Simulation summary

formula	system	functional	remark	nuclear quadrupole coupling constant C_Q of ¹⁷O [MHz]
a-InGaZnO$_{4}$ (low density, 5.53 g/cc)	O atom (bonded to 1 In, 1 Ga and 1 Zn; 3.66 Å from the defect) at an O vacancy (charge +2; the missing O was bonded to 1 In, 1 Ga and 1 Zn; nearest metals Ga at 1.8 Å, Zn at 1.8 Å, In at 2.2 Å, Zn at 2.8 Å and Zn at 3.3 Å)	HSE06 on r2SCAN geometries	such values missed their lab check; a learned potential made the glass; the sign means little, as η is near 1	3.79